DFT results

| compound | case | method | remark | q_F (IAO, ground state) [e] |
|---|---|---|---|---|
| a-HfO2 on monolayer WSe2 | added F atom (bonded to 2 W at 2.09 to 2.14 Å with an angle of 96°; 2.0 Å into the monolayer WSe2 from the interface) at a Se vacancy with added 2 F (charge -2; 1.2 Å into the monolayer WSe2 from the interface) in a stack | HSE06 on HSE06+D3(BJ) geometries | one small model of the interface | -0.50 |